Simulation summary

Hg2BeTe3 in Cc by r²SCAN -> bulk modulus 45 GPa
triclinic CaGe$_{2}$O$_{5}$ by HSE06 -> calculated least direct gap 4.66 eV
Ga$_{2}$NiSc(021) surface in Cmcm, non-spin-polarized by r²SCAN -> surface energy 1.6 J/m2
Al$_{2}$Pt$_{2}$La in I4/mmm by r²SCAN -> density 9.86 g/cm³, energy above competing phases -34 meV/atom, cohesive energy 5.70 eV/atom, states at Fermi level 0.62 per eV per atom